Calculated properties

* (CH4)8(CS2) [C2], B on C's site: r2SCAN+rVV10, against HSE06's band edges acceptor transition level relative to the valence band maximum 2.65 eV, deepest defect level measured from the nearest band edge 2.21 eV, acceptor-related photoluminescence band maximum ħω_max 2.61 eV, classical capture barrier 38.40 eV
* GaPtTi [#194]: DFT-r2SCAN modulus of rigidity 59 GPa, Young modulus 159 GPa
* Nb2N3 [Ia-3]: DFT-r2SCAN modulus of rigidity 84 GPa, Young modulus 227 GPa
* Ni<sub>12</sub>Sb<sub>3</sub>As<sub>2</sub> [#10]: r2SCAN+rVV10 heat of formation -0.17 eV/atom
* GaLuBa<sub>2</sub>Se<sub>5</sub> [#36]: DFT-HSE06 net spin moment 0.00 μ_B/atom
* Sn<sub>6</sub>Bi<sub>4</sub>La<sub>2</sub>O<sub>21</sub> [#122]: DFT-HSE06 computed SOC-corrected band gap 3.63 eV
* AlLuLa<sub>2</sub>Si<sub>2</sub>O<sub>10</sub> [#2]: DFT-r2SCAN modulus of rigidity 61 GPa, Young modulus 159 GPa
* Na2AuTaO4 [C2/c]: DFT-HSE06 computed E<sub>gap</sub> 3.07 eV